Calculated properties

DFT (LDA) run on Ga2PAs (space group R-3m) finished: density of electronic states g(E) within roughly 0.2 eV on either side of the Fermi level = 0.465 states/eV per atom, mean Fermi speed = 8.389 10⁵ m/s
PBE+SOC run on NbTi3N4 (space group P4/mmm, No. 123) finished: density of electronic states g(E) within roughly 0.2 eV on either side of the Fermi level = 0.411 states/eV per atom
DFT-PBE run on AuPd2In (space group P-3m1, No. 164), with the lattice vectors of AuAg2In finished: density of electronic states g(E) within roughly 0.2 eV on either side of the Fermi level = 0.522 states/eV per atom, mean Fermi speed = 5.663 10⁵ m/s
DFT-PBE run on cubic Laves phase LaAl2 finished: density of electronic states g(E) within roughly 0.2 eV on either side of the Fermi level = 0.631 states/eV per atom
DFT (LDA) run on YHg2 (space group P6/mmm, No. 191) finished: density of electronic states g(E) within roughly 0.2 eV on either side of the Fermi level = 0.567 states/eV per atom, mean Fermi speed = 6.319 10⁵ m/s
DFT (LDA) run on AuAg2In (space group P3m1, No. 156) finished: density of electronic states g(E) within roughly 0.2 eV on either side of the Fermi level = 0.217 states/eV per atom, mean Fermi speed = 11.23 10⁵ m/s
DFT-PBEsol run on φ-AgIn2, +1% (001) biaxial strain finished: density of electronic states g(E) within roughly 0.2 eV on either side of the Fermi level = 0.404 states/eV per atom, unscreened plasma energy averaged over polarisation directions = 8.076 eV, bare in-plane plasma frequency ω_p,ab = 8.142 eV, Drude ħω_p (c-axis component) = 7.941 eV, orientation-averaged ρλ product = 9.520 10⁻¹⁶ Ω m², bulk resistivity × MFP, basal plane = 9.547 10⁻¹⁶ Ω m²
DFT-r2SCAN run on CaSi2 (space group Fm-3m, No. 225) finished: density of electronic states g(E) within roughly 0.2 eV on either side of the Fermi level = 0.415 states/eV per atom, mean Fermi speed = 6.100 10⁵ m/s, unscreened plasma energy averaged over polarisation directions = 6.168 eV, orientation-averaged ρλ product = 12.91 10⁻¹⁶ Ω m², ΔE relative to R-3m = 968.5 meV atom⁻¹
SCAN run on Heusler ZrNi2Al, with the lattice vectors of ZrNi2Ga finished: density of electronic states g(E) within roughly 0.2 eV on either side of the Fermi level = 0.741 states/eV per atom, mean Fermi speed = 3.664 10⁵ m/s, largest single-site spin moment (m_max) = 0.000 μ_B
DFT (LDA) run on diamond-cubic Ge (space group Fd-3m), at 1 GPa finished: density of electronic states g(E) within roughly 0.2 eV on either side of the Fermi level = 0.020 states/eV per atom
DFT-PBEsol run on CrB-type WB finished: density of electronic states g(E) within roughly 0.2 eV on either side of the Fermi level = 0.398 states/eV per atom, mean Fermi speed = 6.715 10⁵ m/s, unscreened plasma energy averaged over polarisation directions = 7.418 eV, orientation-averaged ρλ product = 6.973 10⁻¹⁶ Ω m²
DFT-PBE run on NbHfCN (space group P4/mmm) finished: density of electronic states g(E) within roughly 0.2 eV on either side of the Fermi level = 0.353 states/eV per atom, mean Fermi speed = 7.936 10⁵ m/s
DFT-PBEsol run on hcp La (remark: doubtful) finished: density of electronic states g(E) within roughly 0.2 eV on either side of the Fermi level = 1.829 states/eV per atom
DFT-PBE run on Ti3AlC (space group Pm-3m) finished: density of electronic states g(E) within roughly 0.2 eV on either side of the Fermi level = 0.601 states/eV per atom
DFT-PBEsol run on Ga2PSb (space group P3m1) finished: density of electronic states g(E) within roughly 0.2 eV on either side of the Fermi level = 0.055 states/eV per atom, Hill-averaged shear modulus G_H = 36.53 GPa, polycrystalline Young's modulus (Hill) = 91.89 GPa, C11 = 113.8 GPa, C12 = 41.92 GPa, C13 = 28.24 GPa
DFT-PBEsol run on hcp Zn, at 12 GPa finished: density of electronic states g(E) within roughly 0.2 eV on either side of the Fermi level = 0.188 states/eV per atom, Hill-averaged shear modulus G_H = 62.82 GPa, polycrystalline Young's modulus (Hill) = 163.7 GPa, C11 = 300.0 GPa, C12 = 102.1 GPa, C13 = 103.5 GPa [lab value: Zn (P63/mmc) at ambient pressure: shear modulus 43 GPa (low reliability), Young's modulus 105 GPa (298 K); Zn (hcp, P63/mmc) at ambient pressure: C11 163 GPa (single crystal, 298 K), C12 34.2 GPa, C13 50.8 GPa (single crystal, 298 K)]
revPBE run on Ag2Au (space group R-3m) finished: density of electronic states g(E) within roughly 0.2 eV on either side of the Fermi level = 0.275 states/eV per atom, mean Fermi speed = 13.13 10⁵ m/s
vdW-DF-cx run on L10 NiCu (space group P4/mmm) (remark: doubtful) finished: density of electronic states g(E) within roughly 0.2 eV on either side of the Fermi level = 1.133 states/eV per atom
WC run on RhCuIn2 (space group P4/mmm, No. 123) finished: density of electronic states g(E) within roughly 0.2 eV on either side of the Fermi level = 0.460 states/eV per atom, mean Fermi speed = 5.721 10⁵ m/s
DFT (LDA) run on rutile-type IrO2, at 12 GPa finished: density of electronic states g(E) within roughly 0.2 eV on either side of the Fermi level = 0.429 states/eV per atom
DFT (LDA) run on TiP-type ZrAs, +2% (0001) biaxial strain finished: density of electronic states g(E) within roughly 0.2 eV on either side of the Fermi level = 0.336 states/eV per atom
WC run on Zr2HfCN2 (space group I4/mmm) finished: density of electronic states g(E) within roughly 0.2 eV on either side of the Fermi level = 0.256 states/eV per atom
DFT (LDA) run on B11 ZrAg, uniaxial strain ∥ [110]: +3.6% finished: density of electronic states g(E) within roughly 0.2 eV on either side of the Fermi level = 0.562 states/eV per atom, mean Fermi speed = 4.741 10⁵ m/s, E(ε) − E(0) = 11.80 meV atom⁻¹, uniaxial stress (+ tensile, − compressive) = 5.529 GPa
DFT (LDA) run on TaNbCN (space group P3m1) finished: density of electronic states g(E) within roughly 0.2 eV on either side of the Fermi level = 0.593 states/eV per atom, mean Fermi speed = 3.443 10⁵ m/s